Calculated properties

α-cristobalite SiO2(101) slab bearing 4.9 single silanols (≡Si-OH) per square nanometer of surface, band of the O-H stretch of hydrogen-bonded OH bonded to Si (the lower in wavenumber of 2 such; one mode per cell) at the reacting site after the step Ge-O-H* + Hf(NMe2)4 → Ge-O-Hf(NMe2)3* + HNMe2 (earlier: GeCl4 binds at O-H and loses Cl as HCl, then H2O replaces the grafted group's Cl with OH, releasing HCl (three times)), 1.6 nm² surface cell by PBEsol (remark: such values missed their lab check in r2SCAN+rVV10; the product may have lower forms) => band position (harmonic approximation) 2840 1/cm